crystal & symmetry & system & method & absorption coefficient at 532 nm on HSE06's bands [per μm] & electronic permittivity by independent particles on HSE06's bands & Abbe number on HSE06's bands \\
\hline
Te$_{3}$SeO$_{8}$ & P$\bar{1}$, triclinic & wavelength: 532 & HSE06 with independent particles & 0 & 4.45 & 22.2 \\